Computed values

DFT-HSE06 gives In2Ni3PdZr2 (space group P-4m2, tetragonal) an enthalpy of formation of -0.6 eV atom⁻¹.

WC gives titanium(IV) carbide (TiC) (space group P6_3/mmc, hexagonal) a DOS near E_F (about ±0.2 eV) of 0.260 states/eV per atom and a Fermi-surface average of v_F of 4.306 10⁵ m/s.

PET-OMat-S (machine-learned potential) gives GaHgZnV (space group Pmmm, orthorhombic) an average volume per atom of 16 A^3/atom.

AM05 gives Ge3SeTe2 (space group Immm, orthorhombic) a modulus of rigidity (Hill average) of 40.96 GPa, a Young's modulus (Voigt–Reuss–Hill average) of 97.12 GPa, a Poisson's ratio (Hill) of 0.186, an isotropic aggregate V_P of 4.184 km/s and a transverse wave speed c_T in a polycrystalline solid of 2.600 km/s.

DFT-r2SCAN predicts that AlIr2Ca2 (space group Immm, orthorhombic) has a DOS near E_F (about ±0.2 eV) of 0.391 states/eV per atom.

SevenNet-0 (machine-learned potential) predicts that Al3AgCo2 (space group P3m1, trigonal) (remark: without LO-TO splitting) has a highest phonon wavenumber at q = 0 (without LO–TO splitting) of 371 1/cm.

DFT-HSE06 gives Al5Mo (space group R32, rhombohedral) an enthalpy of formation of -0.3 eV atom⁻¹.

DFT (LDA) predicts that Fe4IrPdSi2 (space group P-4m2) (remark: doubtful: it relaxed to a cell whose proportions differ from the given one's by over 8%) has a magnetization M of 1.1 Bohr magnetons per atom.